First-principles data

Task: estimate the r2SCAN linear response, Monte Carlo result for MoCl5 (space group Pnna).
Answer: AFM transition temperature T_N from linear-response J_ij 67 K
Measurements on MoCl5 (C2/m) find a Néel temperature of 22 K.

Task: estimate the r2SCAN linear response, Monte Carlo result for IrMnNa2O6 (space group R3) (transition: Néel).
Answer: AFM transition temperature T_N from linear-response J_ij 214 K

Task: estimate the PBE+U linear response, Monte Carlo result for GaMnKAs2 (space group I-4m2) (transition: Néel).
Answer: AFM transition temperature T_N from linear-response J_ij 217 K

Q: What does r2SCAN linear response, Monte Carlo give for Fe2BaO4 (space group Ama2) (transition: Néel)?
A: The AFM transition temperature T_N from linear-response J_ij is 1020 K.
In experiments on Fe2BaO4 (orthorhombic, Cmc21), the Néel temperature is 880 K.

Task: estimate the r2SCAN linear response, Monte Carlo result for LaNiO2 (space group P4/mmm).
Answer: AFM transition temperature T_N from linear-response J_ij 248 K

Q: What does r2SCAN linear response, Monte Carlo give for MnNiSe2 (space group Pmma)?
A: The AFM transition temperature T_N from linear-response J_ij is 574 K.

Q: What does r2SCAN linear response, Monte Carlo give for ThMnN2 (space group P3_121)?
A: The AFM transition temperature T_N from linear-response J_ij is 890 K.

Q: What does r2SCAN linear response, Monte Carlo give for FeTl2LiCl6 (space group P4/mbm) (transition: Néel)?
A: The AFM transition temperature T_N from linear-response J_ij is 225 K.

Task: estimate the r2SCAN linear response, Monte Carlo result for MnNi4O5 (space group R-3m).
Answer: AFM transition temperature T_N from linear-response J_ij 395 K

Q: What does r2SCAN linear response, Monte Carlo give for Fe2CuLiO4 (space group Pm)?
A: The AFM transition temperature T_N from linear-response J_ij is 680 K.

Task: estimate the PBE+U linear response, Monte Carlo result for cubic perovskite CoMgH3 (transition: Néel).
Answer: AFM transition temperature T_N from linear-response J_ij 749 K

Q: What does r2SCAN linear response, Monte Carlo give for MnNiK2Cl6 (space group P4/m) (transition: Néel)?
A: The AFM transition temperature T_N from linear-response J_ij is 264 K.